Calculated properties

| Formula | System | Theory | Remark | Surface-normal component of the infrared intensity per cell [km/mol] |
|---|---|---|---|---|
| α-cristobalite SiO₂(101) slab bearing 4.9 single silanols (≡Si-OH) per square nanometer of surface | band of the bend of OH bonded to Hf and Si (one mode per cell) at the reacting site after the step Hf-O-H* + GaMe3 → Hf-O-GaMe2* + CH4 (earlier: HfCl4 binds at O-H and loses Cl as HCl, then H2O replaces the grafted group's Cl with OH, releasing HCl (three times)), in-plane cell area of 1.6 nm² | rev-vdW-DF2 | not checked against measurements; the product may have lower forms | 9.4 |
| (001) face of silicon (2×1 structure, rest of the surface covered with H) | band of the umbrella of GeH3 bonded to Ge (mixed with the umbrella of GeH3 bonded to Si; one mode per cell) at the reacting site after the step Ge2H6(g) → GeH3* + GeH3* (at the two atoms of one dimer (bare Si and bare Ge)), in-plane cell area of 2.4 nm² | DFT-PBEsol | not checked against measurements; the product may have lower forms | 7.5 |